First-principles data

Formula, Space group, Case, Functional, Result
Nb₂CoLaO₇Br, P4/mmm, -, v2-sregTM, net magnetic moment 0.25 μB per atom
SnS₃, P4/nmm, -, MS2, density of states within about 0.2 eV of the Fermi level 0.258 states/eV per atom
CdMoN2, P63mc, -1% uniaxial strain along [0001], r²SCAN, mean transverse strain 0.153 %
MgAu2SiS4, I-42m, -, GGA-PBEsol, formation energy -0.51 eV per atom
In₂Ag₄Ca₃, C2/m, +1.2% [100] uniaxial strain, GGA-PBEsol, "density of states within about 0.2 eV of the Fermi level 0.578 states/eV per atom; energy relative to the unstrained cell 0.457 meV/atom; uniaxial stress, positive in tension 0.404 GPa"
SrSb₂O₄, R3̄m, -, r2SCAN+rVV10, calculated smallest direct gap 2.626 eV
CoPtAg2Al4, P4mm, -, HSE, formation energy -0.43 eV per atom
In₅N₂As₂Sb, R3m, -1% [0001] uniaxial strain, r²SCAN, volume 24.0 Å³ per atom
Mo₄AlTi₃Nb₈, Pm3̄m, -, GGA-PBEsol, volume 16.5 Å³ per atom
AgOsTaO₆, P312, (0001) in-plane biaxial strain of -2%, r²SCAN, lattice constant a 5.123 Å; lattice constant c 4.921 Å; density 8.536 g/cm³; mean distance to the nearest neighbour 1.990 Å; shortest distance from Ag to its first shell of neighbours 2.322 Å; longest distance from Ag to its first shell of neighbours 2.322 Å
SmAg2Zn, C2/c, -, MACE-MPA-0 (machine-learned potential), formation energy -0.26 eV per atom
In₂MgSe₂Te₂, C2, -, HSE, formation energy -0.75 eV per atom